Simulation summary

formula; space group; system; functional; result
Ba3NiGe5; R32; -; DFT-r2SCAN; "mass per unit volume 5.77 g/cc; decomposition energy (negative if stable) 26 meV atom⁻¹; cohesive energy (E_coh) 3.95 eV/atom; total DOS at the Fermi energy 0.19 per eV per atom"
Be(N₃)₂; I4̄2d; -; DFT-r2SCAN; "mass per unit volume 0.80 g/cc; decomposition energy (negative if stable) 482 meV atom⁻¹; cohesive energy (E_coh) 4.47 eV/atom"
CsAg2BS3; Pmmn; -; DFT-r2SCAN; "mass per unit volume 4.40 g/cc; decomposition energy (negative if stable) 24 meV atom⁻¹; cohesive energy (E_coh) 3.69 eV/atom"
Sb3O2ClF4; P-1; -; r2SCAN+rVV10; "mass per unit volume 4.83 g/cc; decomposition energy (negative if stable) 16 meV atom⁻¹; cohesive energy (E_coh) 3.87 eV/atom"
AlVO₄; P6₄22; spin polarisation off; DFT-r2SCAN; "mass per unit volume 2.31 g/cc; cohesive energy (E_coh) 6.08 eV/atom"
Ca₆PdPb; Immm; -; DFT-r2SCAN; "mass per unit volume 3.44 g/cc; decomposition energy (negative if stable) 56 meV atom⁻¹; cohesive energy (E_coh) 2.86 eV/atom; total DOS at the Fermi energy 0.53 per eV per atom"
CsCdSb; P6₃/mmc; -; r2SCAN+rVV10; "mass per unit volume 5.12 g/cc; cohesive energy (E_coh) 2.15 eV/atom"
GaP₂H₃; Cc; -; DFT-r2SCAN; "mass per unit volume 2.29 g/cc; decomposition energy (negative if stable) 77 meV atom⁻¹; cohesive energy (E_coh) 2.89 eV/atom"